First-principles data

[r²SCAN] V₃Se₄ (C2/m), absolute temperature 300 K: median mean free path (MFP) of heat-conducting phonons = 36 nm, median group velocity v_g of the heat carriers = 2.6 km/s, τ_median of heat-conducting phonons = 13 ps
[r2SCAN+U] Na3Co2SbO6 (C2/m), at 600 K: median mean free path (MFP) of heat-conducting phonons = 12 nm, median group velocity v_g of the heat carriers = 3.5 km/s, τ_median of heat-conducting phonons = 3.2 ps
[r²SCAN] Sr2ZnO3 (Pnma), at 300 K: median mean free path (MFP) of heat-conducting phonons = 28 nm, median group velocity v_g of the heat carriers = 2.7 km/s, τ_median of heat-conducting phonons = 9.0 ps
[r²SCAN] Ti₂Pt₂GaSb (I4̄2d), absolute temperature 300 K: median mean free path (MFP) of heat-conducting phonons = 160 nm, median group velocity v_g of the heat carriers = 2.4 km/s, τ_median of heat-conducting phonons = 47 ps